Computed values

- vanadium tin antimonide (V₆SnSb) [Pm3̄, #200]: r2SCAN average Bader volume per V atom 12.5 Å^3, average Bader volume per Sn atom 21.7 Å^3, average Bader volume per Sb atom 22.6 Å^3
- Pd3Ge [Cmcm]: r2SCAN average Bader volume per Pd atom 16.0 Å^3, average Bader volume per Ge atom 11.9 Å^3
- YCu2Zn3 [P6/mmm]: r2SCAN average Bader volume per Y atom 15.9 Å^3, average Bader volume per Cu atom 15.2 Å^3, average Bader volume per Zn atom 15.9 Å^3
- silver tin telluride (Ag₂SnTe₂) [C2/c, #15]: r2SCAN+rVV10 average Bader volume per Ag atom 20.9 Å^3, average Bader volume per Sn atom 24.9 Å^3, average Bader volume per Te atom 37.9 Å^3
- C4H8Cl2GeO2 [C2/c]: r2SCAN+rVV10 average Bader volume per Ge atom 19.2 Å^3, average Bader volume per H atom 6.4 Å^3, average Bader volume per C atom 7.4 Å^3, average Bader volume per O atom 12.2 Å^3, average Bader volume per Cl atom 31.2 Å^3
- Hf-Ni-Al compound Hf₂Ni₃Al [P6₃/mmc, #194]: r2SCAN average Bader volume per Hf atom 14.2 Å^3, average Bader volume per Ni atom 16.1 Å^3, average Bader volume per Al atom 8.3 Å^3
- yttrium iridium boride (Y₂Ir₇B₃) [P6/mmm, #191]: r2SCAN average Bader volume per Y atom 14.1 Å^3, average Bader volume per Ir atom 17.9 Å^3, average Bader volume per B atom 6.5 Å^3
- strontium iron plutonium nitride (SrFePu₂N₄) [Cmcm, #63]: r2SCAN average Bader volume per Sr atom 17.7 Å^3, average Bader volume per Fe atom 10.0 Å^3, average Bader volume per Pu atom 16.9 Å^3, average Bader volume per N atom 14.4 Å^3
- NaH3 [C2/m]: r2SCAN+rVV10 average Bader volume per Na atom 10.4 Å^3, average Bader volume per H atom 13.9 Å^3
- Ca-Mg-Ag compound CaMg₃Ag₂ [P6₃/mmc, #194]: r2SCAN average Bader volume per Ca atom 15.4 Å^3, average Bader volume per Mg atom 9.8 Å^3, average Bader volume per Ag atom 44.5 Å^3
- CaAgZnAl [F-43m]: r2SCAN average Bader volume per Ca atom 12.7 Å^3, average Bader volume per Ag atom 24.4 Å^3, average Bader volume per Zn atom 21.0 Å^3, average Bader volume per Al atom 18.5 Å^3
- cesium cerium plutonium selenide (Cs₂CePuSe₄) [P2/m, #10]: r2SCAN+rVV10 average Bader volume per Cs atom 38.4 Å^3, average Bader volume per Ce atom 21.7 Å^3, average Bader volume per Pu atom 22.3 Å^3, average Bader volume per Se atom 38.5 Å^3
- YNi [Cmcm]: r2SCAN average Bader volume per Y atom 16.9 Å^3, average Bader volume per Ni atom 23.3 Å^3
- Y-Cu-Al compound Y₂Cu₂Al [P4/mbm, #127]: r2SCAN average Bader volume per Y atom 16.1 Å^3, average Bader volume per Cu atom 21.9 Å^3, average Bader volume per Al atom 24.7 Å^3
- thallium chromium osmium oxide (TlCrOsO₆) [P312, #149]: r2SCAN average Bader volume per Tl atom 16.5 Å^3, average Bader volume per Cr atom 7.2 Å^3, average Bader volume per Os atom 10.2 Å^3, average Bader volume per O atom 12.2 Å^3
- manganese tin sulfide (MnSnS₂) [R3̄m, #166]: r2SCAN average Bader volume per Mn atom 9.5 Å^3, average Bader volume per Sn atom 28.9 Å^3, average Bader volume per S atom 23.4 Å^3